{"compound": "titanium vanadium nitride Ti5V3N2", "space_group": "#139", "method": "PET-OMAD-S (machine-learned potential)", "arithmetic mean of the Voigt and Reuss shear moduli [GPa]": 74.66, "Young's modulus (Voigt–Reuss–Hill average) [GPa]": 197.9, "highest Γ-point phonon frequency of the simulation cell [cm⁻¹]": 689.5, "VRH Poisson's ratio": 0.325, "longitudinal wave speed cL in a polycrystal [km/s]": 7.366, "polycrystalline shear wave velocity [km/s]": 3.749}
{"compound": "cadmium cyanamide(10-10) surface", "space_group": "#166", "system": "film 4.1 angstroms in thickness", "method": "DFT-PBEsol", "specific surface energy [J m⁻²]": 0.92}
{"compound": "WNb5C3N3", "space_group": "#156", "system": "substitutional B on the N site (B_{N}) (site 2 of 3), 1/12 substitution", "method": "DFT (r2SCAN)", "density of electronic states g(E) within roughly 0.4 eV on either side of the Fermi level [states/eV per atom]": 0.430}
{"compound": "cobalt germanide Co7Ge3", "space_group": "#12", "system": "(100) slab, film 12.0 angstroms in thickness", "method": "PBEsol+DMFT", "max. long-lived d moment (PM state) [μB]": 0.931, "maximum instantaneous local moment of a d shell [μB]": 1.629, "quasiparticle mass enhancement": 2.109}
{"compound": "MnFe3Co", "space_group": "Cm", "system": "(010) surface, 7.9 Å film", "method": "DFT (r2SCAN)", "remark": "doubtful", "specific surface energy [J m⁻²]": 2.35}
{"compound": "potassium tungsten sulfide K3WS4", "space_group": "#217", "system": "neutral missing W atom (v_{W}), 32-atom supercell, referenced to the pure elements", "method": "DFT (r2SCAN)", "ΔEf [eV]": 4.53}
{"compound": "titanium rhodium silicide TiRhSi", "system": "slab cut parallel to the (100) plane, around 12 Å in thickness", "method": "DFT (r2SCAN)", "WF [eV]": 3.36}
{"compound": "Hf-V-Fe compound Hf3VFe8", "space_group": "#160", "system": "neutral missing Hf atom (Va_{Hf}) (next to 12 Fe, 1 Hf and 3 V), supercell size: 36 atoms", "method": "DFT-PBEsol", "remark": "doubtful", "density of electronic states g(E) within roughly 0.4 eV on either side of the Fermi level [states/eV per atom]": 1.005, "spin polarization ratio near the Fermi energy [%]": -7.28, "total spin moment ms of the cell [μB]": 32.48, "largest local spin magnetic moment μ_spin [μB]": 1.769}
{"compound": "uranyl metaborate", "system": "substitutional Be on the B site (Be_{B}) in a sheet, 1/6 substitution", "method": "DFT-PBEsol", "total spin moment ms of the cell [μB]": 1, "largest local spin magnetic moment μ_spin [μB]": 0.166}
{"compound": "Sc3RhCu2Al3", "space_group": "P-62m", "method": "DFT-PBEsol", "density of electronic states g(E) within roughly 0.4 eV on either side of the Fermi level [states/eV per atom]": 0.724}
{"compound": "Ti6AuGa5", "space_group": "Immm", "system": "(001) surface, 5.9 Å film", "method": "DFT-PBEsol", "WF [eV]": 4.07}
{"compound": "Sc2GeTe", "space_group": "R-3m", "method": "DFT (r2SCAN)", "a-axis lattice constant [Å]": 4.015, "lattice parameter c [Å]": 20.12}
{"compound": "beta-Y2Si2O7", "space_group": "C2/m", "system": "Cr substituting for Si, 16.7% Cr", "method": "DFT (r2SCAN)", "calculated largest gap near EF [eV]": 2.203, "calculated HOMO-LUMO gap [eV]": 2.203}
{"compound": "Ba2PtAs2", "space_group": "C2/m", "method": "PET-OMat-S (machine-learned potential)", "arithmetic mean of the Voigt and Reuss shear moduli [GPa]": 22.08, "Young's modulus (Voigt–Reuss–Hill average) [GPa]": 57.26, "VRH Poisson's ratio": 0.297, "longitudinal wave speed cL in a polycrystal [km/s]": 3.318, "polycrystalline shear wave velocity [km/s]": 1.784, "Debye characteristic temperature from elastic data [K]": 191.6}
{"compound": "Al3InAsSb3", "space_group": "#6", "system": "substitutional Ga on the Al site (Ga_{Al}) (next to 1 As and 3 Sb), 1/12 substitution", "method": "evGW0@r²SCAN", "calculated largest gap near EF [eV]": 0.843, "calculated HOMO-LUMO gap [eV]": 0.843}
{"compound": "silver vanadium titanium sulfide Ag2V2TiS6", "space_group": "#12", "method": "DFT-PBEsol", "density of electronic states g(E) within roughly 0.4 eV on either side of the Fermi level [states/eV per atom]": 0.546}